HISS predicts that Y4Al3GaO12 [P-1] has a theoretical band gap of 8.46 eV.
HSE03 predicts that rhombohedral ordered PbS₀.₂₅Se₀.₂₅Te₀.₅ [#160] has a theoretical band gap of 0.81 eV.